[hybrid DFT (HSE06)] Hf on W's site beside an adatom of H in free-standing monolayer 2H-WS2: stable defect charge q (E_F = midgap) = -1 e, stable charge state, max. = 0.00 e, lowest stable charge state = -1 e
[r²SCAN on r²SCAN+rVV10 geometries] clean (001) face of TiSi2 in the C54 structure, C atom (bonded to 3 H and C) of intact adsorbed EtOH, θ = 0.64 nm⁻² (remark: the thin slab distorts; the surface is metastable, as it has a lower form): C Bader charge (ground state) = 0.04 e
[CCSD(T)//ωB97X-D3(BJ)] H⁻ + ScCl2⁺ ion-pair channel of gas-phase ScHCl2 under electron impact (remark: not checked against measurements): thermochemical threshold at 0 K = 9.46 eV
[RPBE//rev-vdW-DF2] Ti(NH2)Br4* → Ti(HBr)(NH)Br3* on N/Ti-terminated TiN(100): reaction barrier measured from the adsorbed reactant = 1.24 eV
[rev-vdW-DF2] the reaction CHNH2* → CNH2* + H* on Si-terminated TaSi2(10-12) (remark: not checked against measurements; the surface itself rearranges): reaction energy with each species adsorbed separately = -0.02 eV
[RPBE//rev-vdW-DF2] reaction Cu(P(CH3)3)(acac)(g) + 3 Al(C2H5)3(g) → CuAl2(s) + Al(C2H5)2(acac)(g) + P(CH3)3(g) + 7 C2H4(g) + 7/2 H2(g), acac: acetylacetonate (remark: this method missed its lab check, putting depositions too far uphill): reaction energy (electronic) = 2.96 eV, Gibbs free energy change at 200 °C for gaseous reactants and products each at 1 bar = -3.05 eV, Gibbs free energy change at 300 °C for gaseous reactants and products each at 1 bar = -4.10 eV, Gibbs free energy change at 400 °C for gaseous reactants and products each at 1 bar = -5.14 eV
[LC-ωPBE-D3(BJ)/SMD//B3LYP-D4] reaction SiF3-OH + H2O (Si–O cleavage, aq), extra explicit H2O: 3, medium: pure water, mechanism: associative (remark: this method missed its lab check): ΔG_RC relative to isolated reactants (T = 25 °C) = 10.7 kJ mol⁻¹, Gibbs free energy of the first transition state (Si-O bond formation) relative to the separated reactants at 25 °C = 16.9 kJ mol⁻¹, Gibbs free energy of the first intermediate (adduct) relative to the separated reactants at 25 °C = 3.6 kJ mol⁻¹, Gibbs free energy change from the separated reactants to the second intermediate, an adduct, at 25 °C = 6.6 kJ mol⁻¹, G(TS3, H transfer) − G(isolated reactants) at 25 °C = 4.3 kJ mol⁻¹, Gibbs energy ΔG at 25 °C of the third intermediate (an adduct) referenced to infinitely separated reactants = 5.5 kJ mol⁻¹
[RPBE on rescaled rev-vdW-DF2 geometries] substitutional Hf at a site 4.6 Å below the Pt(111) surface (remark: the same calculation in rev-vdW-DF2 missed its lab check on pure metals): substitution energy E_sub (Hf on the Pt site, elemental solid reference states) = -4.50 eV